Computed values

[r2SCAN] Zr2FePdSb2 (I-42d) (remark: signs depend on the cell's orientation): piezo coefficient d14 = 6.9 pC/N, piezo coefficient d36 = 13.2 pC/N
[r2SCAN] monoclinic Zr(PO₄)F (C2/c, No. 15), T = 600 K: median velocity of phonons carrying heat along the best-conducting direction = 3.1 km/s, median relaxation time of heat-carrying phonons along the highest-κ direction = 2.3 ps
[r2SCAN] monoclinic Sr₂Al₂SiO₇ (P2₁, No. 4): highest infrared-active longitudinal optical mode frequency = 1050 1/cm
[r2SCAN+U] tetragonal MgFeAlO₄ (P4₁22, No. 91), T = 600 K: median mean free path of heat-carrying phonons = 62 nm, median phonon group velocity (heat-carrying modes) = 5.1 km/s, median phonon scattering time for heat-carrying modes = 8.9 ps